DFT results

Within r2SCAN, orthorhombic SrScFe2O5 [Pmma, No. 51] is found to have a net magnetization of 0.08 μ_B/atom. Within r2SCAN, hexagonal ZrFe6Ge6 [P6/mmm, No. 191] (biaxially strained by -1.2% in the (11-20) plane) is found to have a net magnetization of 1.09 μ_B/atom. Within HSE06, monoclinic ZrVSe4 [Pc, No. 7] (biaxially strained by -2.4% in the (001) plane) is found to have a net magnetization of 0.17 μ_B/atom. Ba2TiMnO6 [P4/mmm] was studied in BLYP (remark: not the ground state), where its net magnetization equals 0.30 μ_B/atom. Fe5Ni3Pt2 [R-3m] was studied in PBE, where its net magnetization equals 1.74 μ_B/atom. hexagonal manganese monosulfide [P6_3/mmc, No. 194] (+2.25% [1-100]/[0001] shear strain) was studied in WC, where its net magnetization equals 0.00 μ_B/atom. Co2Si [Fm-3m] (spins alternating (001) planes) was studied in r2SCAN, where its net magnetization equals 0.00 μ_B/atom. orthorhombic CuSn3O4 [Fmm2, No. 42] was studied in PW91, where its net magnetization equals 0.00 μ_B/atom. tetragonal barium manganese arsenide [I4/mmm, No. 139] (biaxially strained by +2% in the (110) plane) was studied in PBEsol, where its net magnetization equals 0.00 μ_B/atom. orthorhombic Sr4Ni6WO16 [Fmm2, No. 42] was studied in PBE+U, where its net magnetization equals 0.00 μ_B/atom. Within LDA, orthorhombic VFeS2F2 [Pmm2, No. 25] (at a pressure of 8 GPa) is found to have a net magnetization of 0.00 μ_B/atom. monoclinic MgCdCu2O4 [Pm, No. 6] (62% unlike-species pairs, Pm ordering) was studied in PBE+D3, where its net magnetization equals 0.23 μ_B/atom. Within PBEsol, Bi2RuFeO6 [R3] (-1.5% biaxial strain in the (0001) plane) is found to have a net magnetization of 0.39 μ_B/atom. Within PBEsol, Mn2ReCSn [P4/mmm] is found to have a net magnetization of 0.53 μ_B/atom. BaSrLaRuO6 [R3] (-4.5% biaxial strain in the (0001) plane) was studied in WC, where its net magnetization equals 0.30 μ_B/atom. Within PBEsol, cubic ZnCuMn4O8 [F-43m, No. 216] is found to have a net magnetization of 0.64 μ_B/atom. orthorhombic Mg3FeSi2O8 [Pmc2_1, No. 26] (under uniaxial strain of +2.25% in the [010] direction) was studied in revPBE, where its net magnetization equals 0.29 μ_B/atom. Within TPSS, tetragonal RuFe2Ni [P4/mmm, No. 123] (at a pressure of 20 GPa) is found to have a net magnetization of 1.25 μ_B/atom. orthorhombic Na2MgNiF7 [Imma, No. 74] was studied in PBE+U, where its net magnetization equals 0.00 μ_B/atom. orthorhombic Cu3Mn [Pmmm, No. 47] (ε_biax = +3% in the (001) plane, all other strains zero) was studied in PBEsol, where its net magnetization equals 0.00 μ_B/atom. Within optB88-vdW, Heusler MnNi2Ge (under uniaxial strain of -3% in the [001] direction) is found to have a net magnetization of 0.92 μ_B/atom. Within PBE, calcite-type titanium(III) borate is found to have a net magnetization of 0.20 μ_B/atom. cubic HgFe2S4 [Fd-3m, No. 227] was studied in PBEsol, where its net magnetization equals 0.29 μ_B/atom. Within TPSS, tetragonal MnPdPtCo [P4mm, No. 99] is found to have a net magnetization of 1.39 μ_B/atom. monoclinic CaFe2Si4O12 [C2, No. 5] was studied in LDA (remark: not the ground state), where its net magnetization equals 0.53 μ_B/atom. VGe3 [Pm-3n] (+2.4% uniaxial strain along [111], other dimensions held) was studied in LDA, where its net magnetization equals 0.41 μ_B/atom. Cr2SeTe [Amm2] (-1.5% biaxial strain in the (100) plane) was studied in PBEsol, where its net magnetization equals 0.00 μ_B/atom. Within PBE, monoclinic CrTiCN [Cm, No. 8] (under uniaxial strain of +3.6% in the [010] direction) is found to have a net magnetization of 0.00 μ_B/atom. Within PBE+U, orthorhombic Gd2LaNi4P4 [Immm, No. 71] is found to have a net magnetization of 1.29 μ_B/atom. Within PBE+U, monoclinic K3V2SbO6 [C2/m, No. 12] is found to have a net magnetization of 0.00 μ_B/atom. Within PBE, orthorhombic ZnNi2O4 [Imma, No. 74] (under uniaxial strain of -1.5% in the [100] direction) is found to have a net magnetization of 0.14 μ_B/atom. Within LDA (VWN), monoclinic RuCo5 [C2/m, No. 12] is found to have a net magnetization of 1.10 μ_B/atom.